DFT results

Crystal, Case, Method, Remark, IP [eV]
thortveitite-type Mg2As2O7, "(1 1 0)-oriented surface, 5.1 Å slab", HSE06@PBE, "doubtful: the cells may differ in a second way, such as a distortion that only some of them made, so their differences needn't come from the stated change", 9.05